indium manganese gallium fluoride InMnGaF₆ [#149]
functional: DFT-HSE06
lowest optical phonon at the zone centre (negative if imaginary): 47.82 cm⁻¹

rhombohedral BiBaO₃, uniaxially strained by +1.6% along [0001]
functional: PET-OMat-S (machine-learned potential)
lowest optical phonon at the zone centre (negative if imaginary): -64.03 cm⁻¹

beryllium mercury sulfide BeHg₃S₄ [#121]
functional: DFT-PBEsol
lowest optical phonon at the zone centre (negative if imaginary): 30.12 cm⁻¹

InGa2AsSb2 [P3m1], -4.5% biaxial strain in the (10-10) plane
functional: MACE-MPA-0 (machine-learned potential)
lowest optical phonon at the zone centre (negative if imaginary): 32.18 cm⁻¹